Calculated properties

Calculations on rhombohedral O12P3TaTi (R3c, rhombohedral) (300 K) with r2SCAN meta-GGA yield a 90% quantile of the κL-weighted phonon frequency distribution of 303 cm^-1.

Calculations on interstitial Ge in orthorhombic CaGe2O5 (under the most favorable growth conditions for the defect) with r2SCAN with HSE06 band edges (remark: further charges may be stable) yield a formation energy ΔEf with the Fermi level at the center of the bandgap of 2.65 eV.

Calculations on Hf3ZrCo2 (Fmm2) with r2SCAN+SOC yield a magnetic anisotropy energy density of 0.28 MJ/m³ and a magnetic anisotropy energy (MAE) of 0.094 meV per magnetic atom.

Calculations on triclinic Au2CLa8Ru (P-1, triclinic) with r2SCAN meta-GGA yield a magnitude of e²qQ/h at the Au site of 145 MHz and a highest-frequency Au NQR line of 72.4 MHz.

With r2SCAN with HSE06 band edges, we obtain for F on O's site in HfOS (P213) (in the growth that favours it most) (remark: further charges may be stable) a formation energy ΔEf with the Fermi level at the center of the bandgap of -0.03 eV.

Calculations on rhombohedral Cl12CuSc7 (R-3, rhombohedral) with HSE06 hybrid DFT yield a maximum absolute site-projected moment within Sc spheres of 0.63 μ_B.

Calculations on amorphous Mo–Au–Si (64 at.% Mo, 16 at.% Au and 20 at.% Si) with r2SCAN meta-GGA (remark: a learned potential made the glass) yield a modulus of elasticity of 132.166 GPa.

Calculations on tetragonal C4TaZr4 (I4/m, tetragonal) with r2SCAN meta-GGA yield a plasma energy ħω_p of 3.34 eV, a vF,rms of 3.84 ×10⁵ m/s, a figure of merit ρ0λ of 19.0 ×10⁻¹⁶ Ω m², a lowest free-carrier plasma energy of 3.08 eV, a maximum plasma frequency of 3.46 eV and a product of bulk resistivity and mean free path (ρ0λ) along the optimal axis of 19.0 ×10⁻¹⁶ Ω m².

Calculations on hexagonal B2Ru3Zr (P6/mmm, hexagonal) with r2SCAN meta-GGA yield a zz component of the Zr electric-field-gradient tensor in its principal axis system of 3.74 ×10²¹ V/m², an EFG asymmetry (Zr) of 0.00, a magnitude of e²qQ/h at the Zr site of 15.9 MHz, a highest-frequency Zr NQR line of 4.78 MHz, a zz component of the Ru electric-field-gradient tensor in its principal axis system of -7.05 ×10²¹ V/m² and an EFG asymmetry (Ru) of 0.58.

Calculations on holes in monoclinic hexaindium heptasulfide (P2_1/m, monoclinic) with r2SCAN+SOC (remark: The undoped crystal's own electrons and holes change the coefficient by 10 μV/K or more up to 10¹⁸ per cm³ at 600 K and up to 10¹⁹ at 900 K, and the second set's often at heavier doping and lower temperature too. Those values, of which some even have their sign reversed, hang on the gap, and on giving electrons and holes the same relaxation time. r2SCAN usually makes a gap too narrow. HSE06 gives these bands a gap of 0.81 eV) yield a 600 K Seebeck coefficient when doped to 1e+21 carriers per cubic centimeter of 37 μV/K.

Calculations on a Mn-for-Zn substitution in hexagonal N2WZn (P6_3/mmc, hexagonal) (equilibrated with the crystal's decomposition phases) with r2SCAN with HSE06 band edges (remark: Its formation energy is below zero at every Fermi level, so either the crystal takes up this defect in bulk, or a competing phase that would limit it isn't listed) yield a defect formation energy ΔHD,q (q = 0, EF = EV) of -0.11 eV.

With r2SCAN meta-GGA, we obtain for 193Ir Mössbauer spectroscopy of tetragonal BaIr4Sn6 (I-42m, tetragonal) a quadrupole splitting ΔEQ of Ir of 1.42 mm/s, a zz component of the Ir electric-field-gradient tensor in its principal axis system of 9.01 ×10²¹ V/m² and an EFG asymmetry (Ir) of 0.39.

With a learned potential, we obtain for amorphous Sb–Se (17 at.% Sb and 83 at.% Se) (remark: the network and its density may be an artifact of the potential) a mean coordination number (MCN) of 2.210.

Calculations on rhombohedral CrRbS2 (R-3m, rhombohedral) with r2SCAN+SOC yield a Cr orbital moment for magnetization along the c axis of -0.018 μ_B and an orbital magnetic moment of chromium with spins along the a axis of -0.017 μ_B.

Calculations on β-hafnium nitride iodide with HSE06+SOC yield a S (undoped, 600 K) of 263 μV/K.

Calculations on tetragonal AlIr2SbTa2 (I-42d, tetragonal) with r2SCAN meta-GGA yield a zz component of the Ir electric-field-gradient tensor in its principal axis system of -16.5 ×10²¹ V/m² and an EFG asymmetry (Ir) of 0.82.